Within PBEsol, a 2D form of ZrSSe (biaxially strained in plane by +2%) is found to have a mean distance to the nearest neighbour of 2.602 Å, a height between the outermost atoms of 2.955 Å, a shortest distance from Zr to its first shell of neighbours of 2.555 Å and a longest distance from Zr to its first shell of neighbours of 2.696 Å.
TiSi4C5 (#160) (+1% (0001) biaxial strain) was studied in PET-MAD-S 1.6+D3(BJ) (machine-learned potential), where its energy relative to the unstrained cell equals 3.385 meV/atom and its mean in-plane stress, positive in tension equals 5.008 GPa.
AlB3N4 (#44) was studied in GFN1-xTB (tight binding) (remark: doubtful: it relaxed to a cell whose proportions differ from the given one's by over 8%), where its hole mass (harmonic mean over directions) equals 1.350 m_e.
Within LDA, the Ag-Cu-Sn compound AgCu5Sn2 (#25) (+0.8% (001) biaxial strain) is found to have a density of states within about 0.2 eV of the Fermi level of 0.247 states/eV per atom.